Cu4Pt5(1 0 0) surface [No. 139], 16.1 Å film
functional: r²SCAN+SOC
vacuum work function: 4.86 eV

Sc2S2Se(1 0 0) surface [No. 71], 14.9 Å film
functional: rev-vdW-DF2
electron affinity χ: 4.15 eV